zinc blende Al<sub>0.67</sub>Sc<sub>0.33</sub>N co-doped with 4.17% Zn and 4.17% Hf on the cation sites, stress-free, one quasi-random Al28Sc16Hf2Zn2N48 cell; DFT (LDA) (remark: not checked against measurements); ΔE vs. wurtzite (B4) 115.1 meV per formula unit
Q³ α-cristobalite SiO<sub>2</sub>(101) surface (4.9 SiOH nm⁻²), band of the Al-C stretch of CH3 bonded to Al (mixed with the antisymmetric Al-O stretch of O bonded to two Al and C; one mode per cell) at the reacting site after the step O-SiMe3* + [AlMe2(OiPr)]2 → O-Al2Me3(OiPr)2* + SiMe4 (earlier: SiMe3(NMe2) binds at O-H and loses NMe2 as HNMe2), 1.6 nm² cell; DFT-PBEsol (remark: the product may have lower forms); ⟨d⟩ of the stretching bonds 1.954 angstrom
amorphous In-Ga-Zn-O (In:Ga:Zn = 2:3:1), In atom (bonded to 5 O at 2.04 to 2.38 Å), defect-free, quenched sample 5; LAK on r2SCAN geometries (remark: such values missed their lab check, which had only other elements; a learned potential made the glass; the sign means little, as η is near 1); C_Q (e²qQ/h) of ¹¹⁵In -239 MHz
H-terminated Si(001)-(2×1) except at the reaction site, reaction Si2Cl6(g) → Si2Cl5* + Cl* (dissociative adsorption) at neighbouring atoms of two dimers in one row (bare Si and bare Si), 2.36 nm² cell; r2SCAN+rVV10; length of the newly formed Si-Si bond in the product 2.35 angstrom; bond distance of the new Cl-Si bond in the product state 2.08 angstrom
rock salt-type AlN:Ga,Lu (12.5% Ga, 12.5% Lu, relative to all cations), stress-free, one quasi-random Al36Ga6Lu6N48 cell; HSE06 on r2SCAN+rVV10 geometries (remark: this method missed its lab check); calculated band gap (counting any defect levels) 4.11 eV
amorphous Ga-Zn oxide (Ga:Zn = 5:1), O atom (bonded to 3 Ga; 3.02 Å from the defect) at interstitial H (charge -1; as H on metal; nearest metals Ga at 1.6 Å, Ga at 2.6 Å, Ga at 2.7 Å, Ga at 2.8 Å and Zn at 2.9 Å); DFT-r2SCAN (remark: not checked against measurements; a learned potential made the glass; usually not the lowest form at this charge; without the cell's charged background, about 0.2 eV higher per unit of positive charge; with the core hole its sign may differ); initial-state contribution to the O 1s binding energy shift from the average over O atoms in the defect-free film -0.29 eV; O 1s binding energy shift without final-state effects, relative to the same atom in the absence of the defect -0.07 eV
amorphous In-Ga-Zn-O (In:Ga:Zn = 1:4:1), O atom (bonded to 2 In, 1 Ga and 1 Zn; 2.68 Å from the defect) at an O vacancy (charge 0; the missing O was bonded to 1 In and 2 Ga; nearest metals In at 1.2 Å, Ga at 1.6 Å, Ga at 3.2 Å, Ga at 3.3 Å and Ga at 3.4 Å); DFT-r2SCAN (remark: not checked against measurements; a learned potential made the glass; includes a lasting rearrangement of the glass; with the core hole its sign may differ); initial-state contribution to the O 1s binding energy shift from the average over O atoms in the defect-free film -0.10 eV; O 1s binding energy shift without final-state effects, relative to the same atom in the absence of the defect 0.07 eV
4H-SiC in P63mc, W on C's site, 4H polytype, hexagonal (h) C site, charge +2, W relaxed off the site, like an interstitial beside a vacancy, no free-carrier scattering, 1e20 defects/cm³; PBEsol (partly with r2SCAN force constants) + T-matrix and Boltzmann transport (remark: the same calculation in r2SCAN missed its lab check on dopants that give free carriers; from a small supercell, whose images affect the defect strongly); avg. phonon-defect scattering rate (ΔM only, f = 2 THz) 5.2 ns⁻¹; avg. phonon-defect scattering rate (ΔM only, f = 3 THz) 73 ns⁻¹; avg. phonon-defect scattering rate (ΔM only, f = 4 THz) 770 ns⁻¹; avg. phonon-defect scattering rate (ΔM only, f = 6 THz) 110 ns⁻¹; avg. phonon-defect scattering rate (ΔM only, f = 8 THz) 61 ns⁻¹; avg. phonon-defect scattering rate (ΔM only, f = 12 THz) 88 ns⁻¹
EtSH adsorbed on bare tetragonal W2N(001), of the β-Mo2N type, coverage 0.68 per nm², intact; r2SCAN+rVV10 (remark: the surface is metastable, as it has a lower form; at best metastable, as a reacted form is lower in r2SCAN+rVV10); shortest S_ads–W_surf bond distance 2.46 angstrom; largest Δr(S–C) upon adsorption 0.022 angstrom; largest Δr(C–H) upon adsorption 0.015 angstrom; largest Δr(S–H) upon adsorption 0.010 angstrom
Pca2₁ ZrO<sub>2</sub> with Ca on 3.12% and W on 3.12% of the cation sites, stress-free, one quasi-random Zr30CaWO64 cell, single domain, axis 1 the long one and 3 along the polarization as counted from fluorite; DFT (LDA) (remark: not checked against measurements); stiffness matrix element C11 383 GPa; stiffness matrix element C22 381 GPa; stiffness matrix element C33 360 GPa; stiffness matrix element C23 129 GPa; stiffness matrix element C13 122 GPa; stiffness matrix element C12 157 GPa
α-Al2O3 in R-3c, Cl on O's site next to Zn on Al's site, charge +1, spin 1/2, about C1 symmetry, nucleus: O with 3 Al at 1.82 to 1.92 Å, 2.68 Å from the atom with the most spin; r2SCAN on HSE06 geometries (remark: in a test radical the isotropic part was over 25% off the all-electron value); isotropic part of the ¹⁷O hyperfine tensor -5.65 MHz; anisotropic part b of the ¹⁷O hyperfine interaction (A∥ = a<sub>iso</sub> + 2b) -5.98 MHz
hexagonal Zr in P6<sub>3</sub>/mmc, #194, vacancy-mediated migration of Sn, on Zr's site, paired with a vacancy of Zr; optB86b-vdW on r2SCAN geometries (remark: not checked against measurements); in-plane migration barrier, (001) plane 0.88 eV; upper-bound activation energy for migration in three dimensions 1.02 eV; highest saddle-point energy for solute jumps, relative to the most stable solute–vacancy pair 0.88 eV; E<sub>b</sub>(solute–vacancy), with E<sub>b</sub> > 0 for attraction 0.10 eV
cubic La2O3 in Ia-3, interstitial Au, with the pure elements as reservoirs; r2SCAN with HSE06 band edges (remark: a lower state may be missing; not checked against measurements); formation energy ΔE<sub>f</sub> with the Fermi level at the center of the bandgap 2.90 eV; ground-state defect charge for E<sub>F</sub> − E<sub>V</sub> = E<sub>g</sub>/2 1 e
polar orthorhombic Hf<sub>0.5</sub>Zr<sub>0.5</sub>O<sub>2</sub> (space group 29) with cation-site Pr at 18.8% and compensating O vacancies on 4.69% of the O sublattice, stress-free, one quasi-random Hf13Zr13Pr6O61 cell; DFT-r2SCAN (remark: not checked against measurements; the polar phase is strongly distorted); B<sub>H</sub> 188 GPa; shear modulus (Voigt–Reuss–Hill average) 84 GPa
amorphous In-Ga-Zn-O (In:Ga:Zn = 5:1:6), O atom (bonded to 2 In and 2 Zn; 2.98 Å from the defect) at an O vacancy holding one H (charge +1; as H on metal; the missing O was bonded to 1 In and 2 Zn; nearest metals Zn at 1.9 Å, Zn at 2.0 Å, In at 2.3 Å, Zn at 2.8 Å and Zn at 3.1 Å); DFT-r2SCAN (remark: not checked against measurements; a learned potential made the glass; includes a lasting rearrangement of the glass; without the cell's charged background, about 0.2 eV higher per unit of positive charge; with the core hole its sign may differ); initial-state contribution to the O 1s binding energy shift from the average over O atoms in the defect-free film 0.16 eV; O 1s binding energy shift without final-state effects, relative to the same atom in the absence of the defect 0.12 eV
amorphous In-Ga-Zn-O (In:Ga:Zn = 1:3:6), O atom (bonded to 1 In, 1 Ga and 1 Zn; 3.79 Å from the defect) at an O vacancy holding two H (charge +2; as one H on metal and a hydroxyl; the missing O was bonded to 2 Ga and 1 Zn; nearest metals Ga at 1.8 Å, Ga at 1.9 Å, Zn at 2.6 Å, Zn at 3.2 Å and Ga at 3.4 Å); DFT-r2SCAN (remark: not checked against measurements; a learned potential made the glass; without the cell's charged background, about 0.2 eV higher per unit of positive charge; with the core hole its sign may differ); initial-state contribution to the O 1s binding energy shift from the average over O atoms in the defect-free film -0.24 eV; O 1s binding energy shift without final-state effects, relative to the same atom in the absence of the defect 0.07 eV
180-degree domain wall lying in (010) in ferroelectric Pca21 ZrO<sub>2</sub>, with the tetragonal pattern reversed and the polar layers in register, which is locally Pbca, strained across the polar axis by -1.5% along a and 0% along b; HSE06 on r2SCAN+rVV10 geometries (remark: not checked against measurements); domain wall formation energy per unit area -18.6 mJ/m²
cubic RuSi in Pm-3m, #221, beryllium impurity atoms dissolved, rich limits set by the pure elements or spontaneous vacancies, ignoring other compounds; RPBE on r2SCAN geometries (remark: not checked against measurements); Ru-rich equilibrium activation enthalpy of interstitial diffusion, with its most stable site as the zero of energy 5.30 eV; Si-rich equilibrium activation enthalpy of interstitial diffusion, with its most stable site as the zero of energy 4.83 eV
OH/H<sub>2</sub>O-terminated GaN(0001) (3:1, one ligand on every top Ga) after HF adsorption at 7.6 nm⁻², 1.05 nm² cell; rev-vdW-DF2//r2SCAN+rVV10 (remark: a rebuilt layer, which a real surface needn't reach; the polar slab has an unscreened field; the starting surface has a lower form); shift of the vacuum level from the unmodified surface, relative to the potential deep in the slab 0.69 eV
amorphous In-Ga-Zn oxide (In:Ga:Zn = 1:2:1), O atom (bonded to 1 In and 2 Ga; 3.06 Å from the defect) at an O vacancy holding two H (charge +2; as one H on metal and a hydroxyl; the missing O was bonded to 2 Ga and 1 Zn; nearest metals Ga at 1.6 Å, Zn at 2.7 Å, Ga at 2.8 Å, Ga at 2.8 Å and Ga at 3.1 Å); HSE06 on r2SCAN geometries (remark: such values missed their lab check; a learned potential made the glass); C_Q(¹⁷O) 5.03 MHz
Ta-for-W substitution in amorphous W<sub>50</sub>Si<sub>20</sub>N<sub>30</sub>, mean over sites; DFT-r2SCAN (remark: not checked against measurements; a learned potential made the glass; some hops don't start from their lowest state; sites were chosen for an easy hop of the host's atom); binding energy with an adjacent tungsten vacancy, positive when binding is favorable 0.11 eV; E<sub>m</sub> (hop into adjacent W vacancy) 1.07 eV; activation energy of the vacancy hop relative to that of W itself (difference in barriers minus vacancy binding) -0.26 eV
amorphous In-Zn oxide (In:Zn = 2:1), O atom (neighbours Zn at 2.03 Å (which has 4 O), In at 2.14 Å (5 O), In at 2.25 Å (6 O), In at 2.29 Å (6 O); 2.67 Å from the defect) at an O vacancy (charge 0; the missing O was bonded to 3 In and 1 Zn; nearest metals In at 1.7 Å, In at 2.2 Å, Zn at 2.3 Å, In at 2.7 Å and Zn at 3.4 Å); DFT-r2SCAN (remark: not checked against measurements; a learned potential made the glass; it may ionize in a larger cell; with the core hole its sign may differ); initial-state contribution to the O 1s binding energy shift from the average over O atoms in the defect-free film 0.29 eV; O 1s binding energy shift without final-state effects, relative to the same atom in the absence of the defect 0.32 eV
the aqueous oxidation of the Ge-H bond of GeH(GeH3)(OH)-H (a cluster model of germanium) by H2O2, 3 further explicit waters, etchant at 1 mol/L, multistep oxidation; ωB97M-V/SMD//B3LYP-D4 (remark: this method missed its lab check); electronic complexation energy (reactant complex minus separated reactants) -36.3 kJ mol⁻¹; electronic energy of the first transition structure (Ge–O formation accompanied by 2 H transfers) measured from the reactants at infinite separation 44.4 kJ mol⁻¹; relative electronic energy of the adduct intermediate (separated reactants set to zero) 44.1 kJ mol⁻¹; ZPE-uncorrected electronic energy of TS2 relative to separated reactants, H-O forming plus Ge-H and O-O breaking 107.5 kJ mol⁻¹; electronic energy of the post-reaction complex with respect to the separated reactants -424.3 kJ mol⁻¹
alpha-AlF<sub>3</sub> (01-12), 6-fold coordinated site, ligand transfer F* + Ga(CH3)3 → CH3* + GaF(CH3)2, which hands CH3 to a top Al atom (originally bonded to 6 F), 1.92 nm² cell; HSE06-D3(BJ)//r2SCAN+rVV10 (remark: r2SCAN+rVV10 missed its lab check on barriers; a higher saddle may lie on the way; the barrier may be largely the molecule's release from another site; the saddle may be that of another motion); ΔE‡ relative to the adsorbed state 1.40 eV; E<sub>TS</sub> relative to the separated reactants 0.05 eV; energy barrier of the back reaction from the adsorbed products 1.54 eV
clean Al(111), surface Al atom (bonded to 9 Al, and to Si of the adsorbate; 0.2 Å above the adsorbate-free surface's top heavy atom) beside reacted SiHCl3 (split into Cl2HSi (on Al) and Cl (on Al)), coverage 0.91 per nm²; r2SCAN+rVV10 (remark: other products may be lower); shortest Al–Al bond length 2.83 angstrom; longest Al-Al bond distance 2.95 angstrom; surface–adsorbate Al–Si bond length 2.49 angstrom
aqueous oxidation of the Si-Si bond of SiH3-SiH3 (a cluster model of silicon) by H2O2 with HCl, 3 further explicit waters, etchant at 1 mol/L, its parts already together, multistep oxidation; LC-ωPBE-D3(BJ)/SMD//B3LYP-D4 (remark: this method missed its lab check; the change with temperature is unreliable; the vibrations don't confirm a saddle); log10 of the per-bond transition state theory rate in s⁻¹ at 80 °C with 1 M preformed etchant complex -10.0
SiO<sub>2</sub> on the basal planes of 4H-SiC, C atom (bonded to 4 Si at 1.75 to 1.88 Å; 2.5 Å from the defect's centre; 1.6 Å into the 4H-SiC from the interface at the Si face (0001) of 4H-SiC) at a C dangling bond (backed by three Si, a C adatom over a second-layer C) with N in place of the C (charge 0; 0.3 Å into the amorphous SiO2 from the interface at the Si face (0001) of 4H-SiC) in a stack; PBEsol ΔSCF on HSE06 geometries (remark: atoms' shifts narrowly missed their lab check; one small model of the interface; atoms move off their sites); E<sub>B</sub>(C 1s, with defect) − E<sub>B</sub>(C 1s, same atom without defect) 1.04 eV; ΔE<sub>B</sub>^initial(C 1s) vs. the same atom without the defect 1.16 eV; screening part of the defect-induced C 1s core-level shift (same atom, with vs. without the defect) -0.12 eV
the reaction CH3OH* → CH3O* + H* on Rh(111) precovered with 1.3 hfac per nm², 1.57 nm² cell, hfac: hexafluoroacetylacetonate; rev-vdW-DF2 (remark: the barrier may be too high, as the path starts above the reactants' lowest state); r(O···H) of the scissile bond in the transition structure 1.54 angstrom; abs(ν<sub>imag</sub>) at the TS, rigid slab 791 cm^-1; q<sub>Bader</sub>(ads) at the TS -0.21 e; ZPE correction to the forward barrier -0.26 eV
monoclinic HfO<sub>2</sub> in P2<sub>1</sub>/c, #14, Zr-Nb pair (Zr<sub>Hf</sub>–Nb<sub>Hf</sub>), charge 0, spin 1/2, about C1 symmetry, nucleus: Hf with 7 O at 2.04 to 2.26 Å, 3.29 Å from the atom with the most spin; PBEsol on HSE06 geometries (remark: hardly checked against measurements for such a metal; the isotropic part lacks core polarization); A<sub>iso</sub>(¹⁷⁷Hf) 6.26 MHz; ¹⁷⁷Hf anisotropic hyperfine parameter b (A∥ = a + 2b) 0.30 MHz
TS2 for aqueous cleavage of the Ge-Ge bond of GeH<sub>2</sub>(GeH<sub>3</sub>)-GeH<sub>3</sub> (germanium cluster model) by HF<sub>2</sub>⁻, 6 further explicit waters, etchant at 1 mol/L, direct path with no adduct; at this point: H transfer; ωB97M-V/SMD//B3LYP-D4; Wiberg bond order between the central Ge and the leaving Ge 0.04; IAO partial charge of the central Ge 0.69 e; IAO atomic charge on the departing Ge atom -0.11 e
hexagonal NbB<sub>2</sub> in P6/mmm, #191, Sn-for-Nb substitution; DFT-r2SCAN (remark: not checked against measurements; the ideal crystal is unstable in this method); defect formation energy of dissolved Sn, chemical potentials fixed by bulk Sn and bulk Nb 6.97 eV
Sb4 cluster adsorbed on clean ZrN(100), lowest form found, unreacted with the surface; r2SCAN+rVV10 (remark: this method missed its lab check; the program warned about an electronic state); detachment energy of one atom to an isolated adatom 0.29 eV